First-principles data

c-BN, Fe(i) center, charge +1, 1 unpaired electron
functional: HSE06 hybrid DFT
remark: from a small supercell, whose images affect the defect strongly; rough, as a distortion around the defect is nearly unstable
on-site force constant of Fe along the softest direction: 45.5 eV/Å²
Fe self-force constant in the principal direction of intermediate stiffness: 54.0 eV/Å²
maximum principal value of the onsite force-constant tensor Φii of the iron atom: 55.8 eV/Å²